DFT results

At the spin-polarised G₀W₀@HSE06 (with r2SCAN+U's spin-orbit coupling added) level, NaCuMnGeO4 (Pc) shows an energy of the lowest unoccupied d state above the CBM (G0W0 on HSE06, with SOC) of 3.60 eV.